{"formula": "ordered Sc0.5In0.5N", "sg": "P4/mmm, #123", "xc": "DFT-HSE06", "remark": "doubtful: it includes the strain energy of another functional's geometry", "total-energy difference E − E(ordered Amm2) [meV/atom]": 13.32}
{"formula": "Au-Ag-In-Sn compound Au3Ag2In2Sn3", "sg": "C2/m, #12", "xc": "PET-OMat-S (machine-learned potential)", "K0 [GPa]": 54}
{"formula": "Li-Ag compound LiAg2", "sg": "P-3m1, #164", "xc": "optB88-vdW", "density of states within about 0.2 eV of the Fermi energy [states/eV per atom]": 0.295, "mean magnitude of the group velocity on the Fermi surface [10⁵ m/s]": 11.30, "polycrystalline shear modulus in the Voigt-Reuss-Hill approximation [GPa]": 21.05, "Hill Young's modulus EH [GPa]": 56.57, "elastic modulus C11 [GPa]": 107.7, "elastic modulus C12 [GPa]": 53.17}
{"formula": "Mg4S3Te", "sg": "P3m1", "xc": "DFT-r2SCAN", "lowest zone-center optical phonon frequency (negative if imaginary) [cm^-1]": 42.17}
{"formula": "CaNiSi2O6", "sg": "C2/c, #15", "case": "+2% uniaxial strain parallel to [001]", "xc": "PBE+U", "maximum local spin moment [μB]": 1.763}
{"formula": "SnGeSiS6", "sg": "Cc, #9", "case": "at 2 gigapascals", "xc": "DFT-PBE", "average volume per atom [Å3/atom]": 24}
{"formula": "Zn2Sc2O5 (zinc scandium oxide)", "sg": "P6_3/mmc, #194", "xc": "DFT-PBE", "average volume per atom [Å3/atom]": 13}
{"formula": "cubic ReO3", "case": "+2% uniaxial strain parallel to [001]", "xc": "DFT-PBEsol", "crystallographic density Dx [g/cm^3]": 7.152, "mean nearest-neighbour distance [angstrom]": 1.891, "shortest Re–neighbor distance in the first coordination shell [angstrom]": 1.881, "distance from rhenium to the furthest atom in its first coordination sphere [angstrom]": 1.921, "mean ε_trans [%]": -0.156, "measured": "unstrained ReO3 (cubic, Pm-3m): density 7.424 g/cm³ (293 K, X-ray density)"}
{"formula": "Sr2TiRuO6 (strontium titanium ruthenium oxide)", "sg": "I4/m, #87", "xc": "MACE-MPA-0 (machine-learned potential)", "elastic modulus C11 [GPa]": 236.1, "elastic modulus C12 [GPa]": 107.2, "elastic modulus C13 [GPa]": 117.5, "elastic modulus C33 [GPa]": 257.5, "elastic modulus C44 [GPa]": -48.33}
{"formula": "tetragonal BaTiO3", "sg": "P4mm, #99", "case": "ε_biax = -3.6% in the (001) plane", "xc": "DFT-PBE", "total (electronic + ionic) dielectric constant": 41, "measured": "unstrained BaTiO3 (P4mm): static permittivity 1200 (at 1 MHz)"}
{"formula": "ordered GaP0.75As0.25", "sg": "Pmm2, #25", "xc": "PET-MAD-S 1.6 (machine-learned potential)", "lowest zone-center optical phonon frequency (negative if imaginary) [cm^-1]": 80.69}
{"formula": "SnSe2 (tin selenide)", "case": "sheet", "xc": "SCAN", "remark": "doubtful: the differences between the cells may be largely numerical noise or rounding; without LO-TO splitting", "highest phonon wavenumber at q = 0 (without LO–TO splitting) [cm^-1]": 246}
{"formula": "LiScCu2O4 (lithium scandium copper oxide)", "sg": "P4/mmm, #123", "xc": "optB88-vdW", "density of states within about 0.2 eV of the Fermi energy [states/eV per atom]": 0.204}
{"formula": "Ni-Cu-Zn compound NiCu2Zn", "sg": "P4/mmm, #123", "case": "at 4.5 gigapascals", "xc": "DFT-PBEsol", "volumetric strain [%]": -2.487}
{"formula": "Na2ZnBr4 (sodium zinc bromide)", "sg": "Pnma, #62", "case": "ε_biax = +1.6% in the (001) plane", "xc": "DFT-PBEsol", "distance from sodium to the furthest atom in its first coordination sphere [angstrom]": 3.020, "strain perpendicular to the (001) plane [%]": -1.182}
{"formula": "NaMn2InSe4 (sodium manganese indium selenide)", "sg": "I-42m, #121", "xc": "SevenNet-l3i5 (machine-learned potential)", "lowest zone-center optical phonon frequency (negative if imaginary) [cm^-1]": 50.47}